Computed values

Task: estimate the r²SCAN result for Ni<sub>2</sub>TiS<sub>4</sub> (P2/m).
Answer: E<sub>form</sub> -0.89 eV atom⁻¹

Q: What does r²SCAN give for ordered TiCu<sub>2</sub>In<sub>0.75</sub>Al<sub>0.25</sub> (Pm-3m)?
A: The E<sub>form</sub> is -0.20 eV atom⁻¹.

Q: What does r²SCAN give for CsCrAs (P4/nmm)?
A: The E<sub>form</sub> is -0.41 eV atom⁻¹.

Task: estimate the r²SCAN result for HfMo<sub>2</sub>O<sub>5</sub> (C2/c).
Answer: E<sub>form</sub> -2.56 eV atom⁻¹